Mn7FeO16(NO2) in P1 | r2SCAN+U | D_calc: 4.44 g/cm3 | energy above the convex hull of competing phases: 23 meV per atom
cubic Mg3VSe4 in Pm-3m, cubic | r2SCAN+rVV10 | enthalpy of formation: -1.34 eV per atom
Sc4Tc3Ni in Im-3m | r2SCAN | magnetization M: 0.00 Bohr magnetons per atom
BaSrZr2S6 in Pmc21 | r2SCANh | magnetization M: 0.00 Bohr magnetons per atom
tetragonal PbTeO3 in P4_1, tetragonal | r2SCAN | magnetization M: 0.00 Bohr magnetons per atom
tetragonal Co5GaB2 in I4/mcm, tetragonal | r2SCAN | enthalpy of formation: -0.12 eV per atom
tetragonal PrBr2 in I4/mmm, tetragonal, (001) facet | r2SCAN+rVV10 | E_surf: 0.15 J m-2
rhombohedral Mg2ZrTa2O9 in R-3c, rhombohedral | HSE06 | calculated Eg^dir: 5.66 eV | calculated Eg (with SOC): 5.58 eV | D_calc: 6.62 g/cm3 | energy above the convex hull of competing phases: 55 meV per atom
orthorhombic NH4LiZnBr4 in Pna2_1, orthorhombic | r2SCAN | magnetization M: 0.00 Bohr magnetons per atom
spinel MgSc2S4 | r2SCAN+rVV10 | magnetization M: 0.00 Bohr magnetons per atom
Ge4S5 in Immm | r2SCAN+rVV10 | plasma frequency along the a axis: 3.87 eV | plasma energy along the b direction: 4.07 eV | ħω_p,c: 3.22 eV | plasma frequency maximized over polarization directions: 4.07 eV
rhombohedral SnO in R3, rhombohedral | r2SCAN+rVV10 | enthalpy of formation: -1.34 eV per atom [experiment: SnO (P4/nmm): formation enthalpy -67.7 kcal/mol (291 K)]
NdYbHf2Si8C3N11 in P1 | HSE06 (remark: 4f levels left out) | calculated Eg^dir: 2.24 eV
2H-WTe2 | r2SCAN+rVV10 | BTE-calculated LTC along the a axis at 300 K using r2SCAN: 26.19 W m⁻¹ K⁻¹ | κph(300 K) parallel to b from the Peierls–Boltzmann equation at the r²SCAN level: 26.19 W m⁻¹ K⁻¹ | lattice thermal conductivity along the c axis at 300 K (BTE, r2SCAN): 2.36 W m⁻¹ K⁻¹ | mean free path above which phonons carry half of the heat at 300 K (Boltzmann transport, r²SCAN): 123.7 nm | isotope-pure κph at T = 300 K, averaged over directions (BTE, r2SCAN): 18.77 W m⁻¹ K⁻¹ | 4-phonon to total scattering rate ratio for heat-carrying modes (phonon BTE, r2SCAN, 300 K): 3.3 %
tetragonal LiBTe2 in I-42d, tetragonal | r2SCAN+rVV10 | incompressibility: 44 GPa
orthorhombic SrVO3 in C222_1, orthorhombic | r2SCAN | calculated energy gap: 0.00 eV
monoclinic Sr2GeI2 in P2_1/m, monoclinic, (112) facet | r2SCAN+rVV10 | E_surf: 0.42 J m-2
orthorhombic Mn2Fe2PS3 in Amm2, orthorhombic, (013) facet | r2SCAN | E_surf: 0.67 J m-2
MgTi(BO3)2 in R-3 | r2SCAN+U, Reuss's bound at 300 K | B_Reuss at 300 K at the r2SCAN+U level: 143.8 GPa
orthorhombic Ca3B7C11 in Amm2, orthorhombic | r2SCAN | mean atomic volume: 11.6 A^3/atom
hexagonal NaC6 in P6/mmm, hexagonal | r2SCAN | modulus of rigidity: 93 GPa | Young's modulus E: 226 GPa
rhombohedral Cs2NaNi3RhTe6 in R-3m, rhombohedral | r2SCAN | D_calc: 5.80 g/cm3 | energy above the convex hull of competing phases: 38 meV per atom | cohesive energy (E_coh): 3.32 eV per atom
Ba4PdAs2 in I-42d, (112) surface | r2SCAN+rVV10 | E_surf: 0.65 J m-2
tetragonal BeGeTeO6 in P4_2nm, tetragonal | G0W0 with spin-orbit coupling | calculated energy gap: 4.24 eV
rhombohedral Tl3GeTe3 in R-3, rhombohedral, temperature: 600, bands: hse06, doping: 19 | Boltzmann transport at a constant relaxation time (r2SCAN's bands fitted to HSE06's, with spin-orbit coupling) | CRTA Seebeck coefficient α at 600 K for 10¹⁹ cm⁻³ electron doping: -432 μV/K | conductivity effective mass m*c for 10¹⁹ cm⁻³ n-type doping at 600 K: 0.60 m₀ | n-type complexity factor Nv*K* at 600 K and n = 10¹⁹ cm⁻³: 3.7 | maximum n-type power factor at 600 K (τ = 10 fs): 28.8 μW/(cm K²) | best-axis power factor S²σ at optimal electron doping at 600 K for a relaxation time of 10 fs: 33.5 μW/(cm K²) | n-type PF_best/PF_worst at 600 K and the optimal doping for the best axis: 1.7
monoclinic Mg4NiO5 in C2/m, monoclinic, temperature: 300 | Boltzmann equation in r2SCAN+U (remark: without scattering by spins) | isotropically averaged lattice contribution to the thermal conductivity at 300 K (DFT+U, r2SCAN functional): 25.1 W m⁻¹ K⁻¹ | smallest principal value of the lattice thermal conductivity tensor at 300 K from the Boltzmann transport equation with r²SCAN+U: 18.75 W m⁻¹ K⁻¹ | κL,max/κL,min at 300 K from the r²SCAN+U phonon BTE: 1.69
YPd2Au in P4/mmm | r2SCAN+rVV10 | modulus of rigidity: 54 GPa | Young's modulus E: 144 GPa
trigonal Rb4Pd in P-3m1, trigonal | r2SCAN | magnetization M: 0.00 Bohr magnetons per atom
triclinic Nb2V4O9 in P-1, triclinic | r2SCAN+U | enthalpy of formation: -2.59 eV per atom
monoclinic V2O5 in C2/m, monoclinic, temperature: 300 | Boltzmann equation in PET-MAD, on a structure that the potential relaxed and DFT didn't | direction-averaged lattice thermal conductivity at 300 K from the phonon BTE with a machine-learning interatomic potential: 4.72 W m⁻¹ K⁻¹ | κph at 300 K along the most thermally conductive direction, from the BTE using a machine learning potential (MLP): 8.05 W m⁻¹ K⁻¹ | lowest directional lattice thermal conductivity at 300 K from the Boltzmann transport equation with a machine-learning interatomic potential: 1.84 W m⁻¹ K⁻¹ | MLIP-based Boltzmann-transport lattice thermal conductivity anisotropy (highest/lowest direction) at 300 K: 4.37 | Tr(κL)/3 of the isotope-pure crystal at 300 K from the phonon Boltzmann equation with an ML interatomic potential: 4.73 W m⁻¹ K⁻¹ | mode-averaged relative phonon linewidth ⟨Γ/ω⟩ (MLFF + BTE, 300 K): 3.63 % [experiment: V2O5 (Pmmn): thermal conductivity 4.4 W/(m K) (298 K)]
hexagonal BP in P6_3mc, hexagonal, (10-10) facet | r2SCAN+rVV10 | valence band maximum below the vacuum level: 5.62 eV
trigonal InSiAsO6 in P312, trigonal, temperature: 500 | Boltzmann equation in r2SCAN | average κL at 500 K (BTE, r2SCAN): 11.40 W m⁻¹ K⁻¹ | lattice contribution to the thermal conductivity along the least conducting axis at 500 K, calculated by solving the BTE with the r²SCAN functional: 9.56 W m⁻¹ K⁻¹ | max-to-min anisotropy ratio of the phonon thermal conductivity at 500 K from r²SCAN BTE calculations: 1.29 | average phonon linewidth-to-frequency ratio at 500 K from the Boltzmann transport equation with r2SCAN: 1.39 % | wave-like tunneling fraction of the lattice thermal conductivity at 500 K from the Boltzmann transport equation with r2SCAN: 3.33 %